Crystal & Space group & Method & Net magnetic moment [μB per atom] \\
\hline
TeSeO & P1 & r2SCAN+rVV10 & 0.00 \\
Zn$_{2}$Y$_{2}$O$_{5}$ & No. 166 & r²SCAN & 0.00 \\
AlBSF$_{4}$ & No. 2 & r2SCAN+rVV10 & 0.00 \\
VSc$_{2}$N$_{3}$ & No. 71 & r²SCAN & 0.00 \\
NbLuO$_{3}$ & No. 57 & r²SCAN & 0.00 \\
ZrScYBaO$_{6}$ & No. 146 & r²SCAN & 0.00 \\
MoFrO$_{3}$F & No. 100 & r2SCAN+rVV10 & 0.00 \\
Al3NTe3 & P4/m & r2SCAN+rVV10 & 0.00 \\